DFT results

According to PBEsol, the band of the wag of SiH2 bonded to C and Ge (mixed with the rock of CH3 bonded to Si; Si-C stretch of CH3 bonded to Si; one mode per cell) at the reacting site after the step SiH3CH3(g) → SiH2CH3* + H* (at two bonded surface atoms (bare Ge and bare Ge)) on Si(110) with adsorbed H covering the rest of the surface (1.3 nm² per periodic cell) (remark: not checked against measurements; the product may have lower forms) has an infrared intensity per cell for polarization perpendicular to the surface of 11 km/mol. According to PBEsol, the band of the antisymmetric deformation of CH3 bonded to N (the lower in wavenumber of 2 such; 2 modes per cell) at the reacting site before the step NMe2* → NMe* + CH3* (earlier: NMe2 is adsorbed alone) on clean (110) surface of molybdenum (1.1 nm² per periodic cell) (remark: not checked against measurements) has an infrared intensity per cell for polarization perpendicular to the surface of 0.0 km/mol. At the r2SCAN+rVV10 level, the band of the symmetric Si-N stretch of NH bonded to two Si (mixed with the motion of the slab's own bonds; one mode per cell) at the reacting site after the step N-H* + SiCl4 → N-SiCl3* + HCl on (0001)-oriented β-Si3N4 with 6.0 NH2 and 6.0 NH surface species per nm² (1.5 nm² per periodic cell) (remark: not checked against measurements; the product may have lower forms; less sure, as it couples to atoms that were held) shows an infrared intensity per cell for polarization perpendicular to the surface of 8.8 km/mol. At the PBEsol level, the band of the bend of OH bonded to Al and Zn (mixed with the bend of OH bonded to two Zn; the higher in wavenumber of 2 such; one mode per cell) at the reacting site after the step O-AlCl2* + H2O → O-AlCl(OH)* + HCl (earlier: AlCl3 monomer binds at O-H and loses Cl as HCl) on a-InGaZnO4 (6.9 OH/nm²) (1.2 nm² per periodic cell) (remark: not checked against measurements; one small patch, and a learned potential made the glass; the product may have lower forms; rough, from few k-points) shows an infrared band strength per cell, summed over the two in-plane axes of 380 km/mol. According to PBEsol, the band of the rock of CH3 bonded to Si (the highest in wavenumber of 3 such; 3 modes per cell) at the reacting site after the step O-H* + SiMe3(NMe2) → O-SiMe3* + HNMe2 on TiN(111), with a full layer of O in the places of the next N, and H on one O in three (0.9 nm² cell) (remark: not checked against measurements; an idealized termination; the product may have lower forms) has an infrared intensity per cell for polarization perpendicular to the surface of 88 km/mol. At the rev-vdW-DF2 level, the band of the O-H stretch of hydrogen-bonded OH bonded to Hf and Si (one mode per cell) at the reacting site before the step O-HfBr3* + H2O → O-HfBr2(OH)* + HBr (earlier: HfBr4 binds at O-H and loses Br as HBr) on α-cristobalite SiO2(101) with 4.9 single silanols per nm² (1.6 nm² cell) (remark: not checked against measurements) shows an infrared intensity per cell for polarization perpendicular to the surface of 1.1 km/mol. According to PBEsol, the band of the O-H stretch of OH bonded to two Hf (the lower in wavenumber of 2 such; one mode per cell) at the reacting site before the step O-H* + O-HfCl3* → (O)2HfCl2* + HCl (earlier: HfCl4 binds at O-H and loses Cl as HCl) on a-HfO2 (6.7 OH/nm²) (1.2 nm² per periodic cell) (remark: not checked against measurements; one small patch, and a learned potential made the glass) has an infrared intensity per cell for polarization perpendicular to the surface of 3.9 km/mol. At the rev-vdW-DF2 level, the band of the scissor of CH2 bonded to C and S (one mode per cell) at the reacting site after the step EtSH → SEt* + H* (EtSH dissociates at a bond to H) on clean (110) surface of tungsten (1.1 nm² per periodic cell) (remark: not checked against measurements; the product may have lower forms) shows an infrared intensity per cell for polarization perpendicular to the surface of 0.6 km/mol. At the r2SCAN+rVV10 level, the band of the antisymmetric C-H stretch of CH3 bonded to C (mixed with the antisymmetric C-H stretch of CH2 bonded to C and Zn; the lower in wavenumber of 2 such; 3 modes per cell) at the reacting site after the step ZnEt2 → ZnEt* + Et* on Ru(0001), with a quarter layer of O in hcp hollows (2×2) (1.0 nm² cell) (remark: not checked against measurements; the product may have lower forms) shows an infrared intensity per cell for polarization perpendicular to the surface of 21 km/mol. According to rev-vdW-DF2, the band of the C-H stretch of CH3 bonded to N (the 3rd highest in wavenumber of 3 such; one mode per cell) at the reacting site after the step SiMe3(NMe2) → SiMe3* + NMe2* on bare hexagonal La2O3(0001) (1.2 nm² cell) (remark: not checked against measurements; the product may have lower forms) has an infrared intensity per cell for polarization perpendicular to the surface of 6.9 km/mol. At the PBEsol level, the band of the N-C stretch of CH3 bonded to N (mixed with the N-C stretch of CH2 bonded to C and N; C-C stretch of CH3 bonded to C; the highest in wavenumber of 3 such; one mode per cell) at the reacting site after the step N-H* + Hf(NEtMe)4 → N-Hf(NEtMe)3* + HNEtMe on AlN(10-10) with all Al on-top sites singly occupied by NH2 and all N on-top sites by H (0.9 nm² per periodic cell) (remark: not checked against measurements; the product may have lower forms; rough, from few k-points) shows an infrared band strength per cell, summed over the two in-plane axes of 74 km/mol. At the r2SCAN+rVV10 level, the band of the symmetric C-H stretch of CH3 bonded to Si (3 modes per cell) at the reacting site after the step O-H* + SiMe3(NMe2) → O-SiMe3* + HNMe2 on GaAs(110), with one OH on each top Ga and one H on each top As (1.4 nm² cell) (remark: not checked against measurements; the product may have lower forms) shows an infrared intensity per cell for polarization perpendicular to the surface of 1.0 km/mol. At the PBEsol level, the band of the rock of CH3 bonded to N (mixed with the antisymmetric N-C stretch of CH3 bonded to N; the 3rd highest in wavenumber of 3 such; one mode per cell) at the reacting site after the step Ge-H* + SiMe3(NMe2) → Ge-NMe2* + SiHMe3 on H-saturated Ge(100)-2×1 (two H per dimer, one on each Ge) (1.3 nm² per periodic cell) (remark: not checked against measurements; the product may have lower forms) shows an infrared intensity per cell for polarization perpendicular to the surface of 0.1 km/mol.